DFT results

[HSE06+D3] TlAu3O6 [C2/m]: computed minimum vertical band gap = 2.778 eV
[PBEsol+D3(BJ)] KCN [Pmmn], (001) surface, 5.3 Å film: computed minimum vertical band gap = 5.375 eV
[DFT (PBEsol)] SrLaAgSe3 [P2_1/m], (100) facet, 15.3 Å thick layer: computed minimum vertical band gap = 1.263 eV
[HSE06 hybrid DFT] Cs5CuAs2 [R-3m]: computed minimum vertical band gap = 1.893 eV, hole effective mass (harmonic mean over directions) = 0.862 m_e
[HSE06 hybrid DFT] Rb2HfF6 [P-3m1], (11-20) facet, 12.2 Å thick layer: computed minimum vertical band gap = 8.097 eV
[r2SCAN meta-GGA] Cs3IrF6 [C2/m], (010) facet, 6.4 Å thick layer: computed minimum vertical band gap = 2.550 eV
[HSE06 hybrid DFT] CdTe [Pnma], (001) facet, 15.3 Å thick layer: computed minimum vertical band gap = 1.912 eV [lab value: bulk CdTe (zincblende, F-43m): band gap 1.56 eV (300 K)]
[HSE06+D3(BJ)] Nb3SBr7 [P3m1], freestanding sheet, 2L: computed minimum vertical band gap = 0.764 eV
[HISS] Ca3TaN3 [Cmcm], (001) facet, 10.2 Å thick layer: computed minimum vertical band gap = 1.254 eV
[HSE06 hybrid DFT] Ba3In2Bi4, (010) film, about 7 Å thick (on the ordered crystal's own axes), with Ga for the outermost In: computed minimum vertical band gap = 0.587 eV
[HISS] Ba4CaTe5 [R-3m], (11-20) surface, 7.2 Å film: computed minimum vertical band gap = 1.863 eV
[HISS+SOC] Pt3Se4Te2 [Cm], freestanding sheet, 2L: computed minimum vertical band gap = 0.698 eV